Computed values

amorphous SiO₂ with 4.1 OH groups/nm², N atom (in C4H13N2Si; bonded to 2 C and Si) of the adsorbed product of the step O-H* + SiH(NMe2)3 → O-SiH(NMe2)2* + HNMe2, coverage 0.69 per nm²
functional: PBEsol ΔSCF on r2SCAN+rVV10 geometries
remark: not checked against measurements; one small patch, and a learned potential made the glass; the surface is metastable, as it has a lower form; the product may have lower forms
shift in nitrogen 1s binding energy from that of nitrogen bonded to 2 C and Si in tris(dimethylamino)silane vapour: 0.32 eV

Ru(0001)-(1×1)-H with H in all fcc hollows, N atom (in NH2; bonded to 2 H, and to 2 Ru of the surface) of reacted NH (turned into NH2 (with H from the slab, on Ru)), coverage 0.99 per nm²
functional: RPBE ΔSCF on r2SCAN+rVV10 geometries
remark: not checked against measurements; other products may be lower
N 1s chemical shift from nitrogen bonded to 3 H in the free NH₃ molecule, vacuum-referenced by adding the adsorbate-free surface's work function: -2.50 eV

Si₃N₄-on-GaN heterostructure with (11̄00) substrate orientation, N atom (bonded to 3 Si at 1.75 to 1.79 Å; 4.7 Å into the amorphous Si3N4 from the interface) in a stack
functional: HSE06 ΔSCF
remark: atoms' shifts narrowly missed their lab check; one small model of the interface; includes this model's interface dipole
nitrogen 1s binding energy minus its average over the interior of the GaN: -0.15 eV

diamond cubic silicon, oxygen–nitrogen defect pair (Oᵢ–N_Si), charge +1, atom: N with 4 Si at 1.93 to 2.08 Å, part of the defect
functional: PBEsol ΔSCF on r2SCAN geometries
remark: such values missed their lab check; one k-point can split like atoms by about 0.3 eV; less sure, as charge may have moved towards the hole
N 1s core-level binding energy shift relative to substitutional N on the Si site in charge state -1: 1.88 eV

wurtzite AlN (P63mc), B on Al's site next to O on N's site, charge +1, atom: N with 1 B at 1.53 Å and 3 Al at 1.96 to 1.98 Å, 1.5 Å from the defect
functional: r2SCAN ΔSCF
remark: such values missed their lab check
N 1s core-level shift relative to the perfect crystal: 1.30 eV
initial-state term of ΔEB(N 1s) (defective minus perfect crystal): 1.35 eV
ΔEB(N 1s) due to final-state effects (vs. the pristine host): -0.05 eV

bare, unpassivated (110) RuAl, N atom (in C6H18N3Si; bonded to 2 C and Si; N-C 1.42 to 1.46 Å, N-Si 1.81 Å) of reacted SiH(NMe2)3 (split into C6H18N3Si (on Ru) and H (on Ru)), coverage 1.00 per nm²
functional: r2SCAN ΔSCF on r2SCAN+rVV10 geometries
remark: not checked against measurements; other products may be lower
N 1s CLS (ref.: N bonded to 2 C and Si in SiH(NMe2)3 gas, WF of adsorbate-free surface added): -0.86 eV
initial-state part of the N 1s shift (relative to N bonded to 2 C and Si in gaseous SiH(NMe2)3, after adding the adsorbate-free surface's work function): 1.67 eV
final-state (screening) part of the N 1s shift (relative to N bonded to 2 C and Si in gaseous SiH(NMe2)3, after adding the adsorbate-free surface's work function): -2.53 eV

2H-molybdenum disulfide, nitrogen–fluorine defect pair (N_S–F_S), 2H polytype, at the measured lattice, charge 0, atom: N with 3 Mo at 1.97 to 1.98 Å and 1 F at 2.41 Å, part of the defect
functional: PBEsol ΔSCF on r2SCAN geometries
remark: such values missed their lab check
N 1s core-level binding energy shift relative to substitutional N on the S site in charge state -1: 0.72 eV

SiO₂ on polar GaN surfaces, N atom (bonded to 3 Ga at 1.84 Å; 0.0 Å from the defect's centre; 1.0 Å into the GaN from the interface at the N face (000-1) of GaN) at an N dangling bond (backed by three Ga) (charge -1; 1.0 Å into the GaN from the interface at the N face (000-1) of GaN) in a stack
functional: HSE06 ΔSCF
remark: atoms' shifts narrowly missed their lab check; one small model of the interface
ΔEB(N 1s) relative to the same atom in the defect-free system: -2.69 eV

Si₃N₄ on polar Al₀.₂₅Ga₀.₇₅N surfaces, N atom (bonded to 1 H at 1.02 Å, 1 Al at 1.92 Å and 2 Ga at 1.94 to 1.97 Å; 3.5 Å from the defect's centre; 0.8 Å into the Al0.25Ga0.75N from the interface at the N face (000-1) of Al0.25Ga0.75N) at an N vacancy (charge +3; 2.3 Å into the amorphous Si3N4 from the interface at the N face (000-1) of Al0.25Ga0.75N) in a stack
functional: HSE06 ΔSCF
remark: atoms' shifts narrowly missed their lab check; one small model of the interface; includes a wider rearrangement of the stack
ΔEB(N 1s) relative to the same atom in the defect-free system: 0.78 eV

SiO2 on Si3N4, N atom (bonded to 3 Si at 1.72 to 1.91 Å; 1.9 Å from the defect's centre; 5.0 Å into the amorphous Si3N4 from the interface) at a Si dangling bond (backed by three N) (charge -1; 6.9 Å into the amorphous Si3N4 from the interface) in a stack
functional: PBEsol ΔSCF on HSE06 geometries
remark: atoms' shifts narrowly missed their lab check; one small model of the interface
ΔEB(N 1s) relative to the same atom in the defect-free system: -1.32 eV
initial-state part of the defect-induced N 1s BE shift (same atom, with vs. without the defect): -1.06 eV
core-hole screening contribution to the N 1s shift with respect to the same atom in the absence of the defect: -0.26 eV

bare (101) surface of anatase TiO₂, N atom (in C2H6N; bonded to 2 C, and to Ti of the surface) of the adsorbed product of the step SiMe3(NMe2) → SiMe3* + NMe2*, coverage 0.86 per nm²
functional: PBEsol ΔSCF on r2SCAN+rVV10 geometries
remark: not checked against measurements; the product may have lower forms
N 1s core-level shift relative to N bonded to 2 C and one Si in gas-phase SiMe3(NMe2): -0.66 eV

bare, unpassivated (110) NiAl, N atom (bonded to 2 C, and to Al of the surface) of intact adsorbed pyridine, coverage 1.08 per nm²
functional: PBEsol ΔSCF on r2SCAN+rVV10 geometries
remark: not checked against measurements
core-level N 1s binding-energy shift (relative to N bonded to 2 C in gaseous pyridine, after adding the adsorbate-free surface's work function): -0.46 eV

SiO₂ on polar Al₀.₂₅Ga₀.₇₅N surfaces, N atom (bonded to 1 Al at 1.90 Å and 3 Ga at 1.95 to 1.96 Å; 5.9 Å into the Al0.25Ga0.75N from the interface at the N face (000-1) of Al0.25Ga0.75N) in a stack
functional: HSE06 ΔSCF
remark: atoms' shifts narrowly missed their lab check; one small model of the interface
nitrogen 1s binding energy minus its average over the interior of the Al₀.₂₅Ga₀.₇₅N: 0.01 eV

adsorbate-free Al(111), N atom (bonded to 3 Al of the surface) of adsorbed atomic N, coverage 0.91 per nm²
functional: RPBE ΔSCF on r2SCAN+rVV10 geometries
remark: not checked against measurements
N 1s chemical shift from nitrogen bonded to 3 H in the free NH₃ molecule, vacuum-referenced by adding the adsorbate-free surface's work function: -5.95 eV

bare (001) surface of C54-TiSi₂, N atom (bonded to 3 Si) of intact adsorbed trisilylamine, coverage 0.64 per nm²
functional: PBEsol ΔSCF on r2SCAN+rVV10 geometries
remark: not checked against measurements; the thin slab distorts; the surface is metastable, as it has a lower form; at best metastable, as a reacted form is lower; a bond of the surface opens
N 1s chemical shift from nitrogen bonded to 3 Si in the free SiH₃(NSi₂H₆) molecule, vacuum-referenced by adding the adsorbate-free surface's work function: -2.13 eV

Mo(110) with half a monolayer of O adsorbed at three-fold hollows in a (2×1) pattern, N atom (bonded to 2 C, and to 2 Mo of the surface) of intact adsorbed pyridine, coverage 0.89 per nm²
functional: RPBE ΔSCF on r2SCAN+rVV10 geometries
remark: not checked against measurements
core-level N 1s binding-energy shift (relative to N bonded to 2 C in gaseous pyridine, after adding the adsorbate-free surface's work function): -0.37 eV